DFT results

bare Ru(0001), surface Ru atom (bonded to 9 Ru, and to 2 C of the adsorbate; level with the adsorbate-free surface's top heavy atom) beside reacted PhSH (split into C6H5S (on Ru) and H (on Ru)), coverage 0.99 per nm²
functional: r²SCAN on r²SCAN+rVV10 geometries
remark: other products may be lower
Bader charge of Ru (ground state): 0.10 e
Bader charge of Ru (with the core hole, counting its charge): -0.20 e